Calculated properties

Formula  Case  Theory  Remark  Vertical ionization energy [eV]  Adiabatic ionisation potential (AIP) [eV]
gaseous Co(allyl)(CO)2  name: (allyl)dicarbonylcobalt  ωB97M-V//ωB97X-D3(BJ)  not checked against measurements; unsure, as CCSD(T) disagrees; the double hybrid and the other functionals disagree  6.86  6.57
gaseous ZrH(NHMe)3  name: hydridotris(methylamido)zirconium  CCSD(T)//ωB97X-D3(BJ)  not checked against measurements  8.70  7.84